DFT results

Formula	Symmetry	Functional	Result
Cd2 P2 Se1 Sn1	I4̄m2	HSE06 hybrid DFT	calculated min. direct gap 0.82 eV
Ta11CoSi4	P-1	r2SCAN meta-GGA	ΔEf -0.4 eV atom⁻¹
zinc blende AlP	-	DFT-LDA	reflectivity at 58.4 nm (TDDFT) 4.5 %; reflectivity at 30.4 nm (TDDFT) 0.16 %; TD-DFT optical penetration depth δp at λ = 58.4 nm 67.3 nm; TD-DFT optical penetration depth δp at λ = 30.4 nm 277.5 nm
Al6 O12 W1	P1	HSE06 hybrid DFT	calculated min. direct gap 4.33 eV; calculated fundamental gap including spin–orbit effects 4.21 eV; D_calc 5.07 g cm⁻³; E_compound − E_competing phases 87 meV per atom